Computed values

1. clean Al(111), ordered monolayer of the phosphonic acid C11H25O3P (R-PO(OH)2 → RPO3H* + ½ H2, R = undecyl): optB88-vdW on rev-vdW-DF2 geometries (remark: not checked against measurements; a thicker slab binds a little more weakly; a small difference, which magnifies errors) ΔE<sub>rxn</sub> per additional molecule for a coverage change from 3.63 to 4.15 nm⁻² (exothermic if negative) -4.0 eV, ΔE<sub>rxn</sub> per additional molecule for a coverage change from 4.15 to 4.84 nm⁻² (exothermic if negative) -3.4 eV
2. bare Ta(110), ordered monolayer of the alkyne C12H5F17 (R-C≡CH → RCC* + ½ H2, R = 1H,1H,2H,2H-perfluorodecyl): BEEF-vdW on rev-vdW-DF2 geometries (remark: not checked against measurements; a small difference, which magnifies errors) ΔE<sub>rxn</sub> per additional molecule for a coverage change from 2.61 to 3.26 nm⁻² (exothermic if negative) -5.2 eV, ΔE<sub>rxn</sub> per additional molecule for a coverage change from 3.26 to 3.72 nm⁻² (exothermic if negative) -3.6 eV
3. uncoated rutile-phase TiO<sub>2</sub>(110), ordered monolayer of the sulfonic acid C12H26O3S (R-SO3H → RSO3* + H*, R = dodecyl, H* on a surface anion): r²SCAN+rVV10 on rev-vdW-DF2 geometries (remark: not checked against measurements; sensitive to the slab's thickness; a small difference, which magnifies errors; at one density or more, not every molecule is bonded to the surface; at one density or more, protons moved, so the layer isn't quite the equation's product) ΔE<sub>rxn</sub> per additional molecule for a coverage change from 3.49 to 5.23 nm⁻² (exothermic if negative) -1.6 eV
4. bare Ir(111), ordered monolayer of the carboxylic acid C13H26O2 (R-COOH → RCOO* + ½ H2, R = dodecyl): BEEF-vdW on rev-vdW-DF2 geometries (remark: not checked against measurements; a thicker slab probably binds a little more strongly; a small difference, which magnifies errors) ΔE<sub>rxn</sub> per additional molecule for a coverage change from 3.93 to 4.49 nm⁻² (exothermic if negative) -1.5 eV, ΔE<sub>rxn</sub> per additional molecule for a coverage change from 4.49 to 5.24 nm⁻² (exothermic if negative) -1.9 eV
5. bare CoSi2(111), ending in a Si-Co-Si trilayer, ordered monolayer of the amine C6H7N (R-NH2 → RNH2*, R = phenyl): rev-vdW-DF2 (remark: not checked against measurements; a small difference, which magnifies errors; at one density or more, not every molecule is bonded to the surface) ΔE<sub>rxn</sub> per additional molecule for a coverage change from 3.28 to 4.10 nm⁻² (exothermic if negative) -0.5 eV
6. bare α-Al2O3(1-102), ordered monolayer of the thiol C18H38S (R-SH → RS* + H*, R = octadecyl, H* on a surface anion): rev-vdW-DF2 (remark: not checked against measurements; a small difference, which magnifies errors) ΔE<sub>rxn</sub> per additional molecule for a coverage change from 2.74 to 4.11 nm⁻² (exothermic if negative) -3.3 eV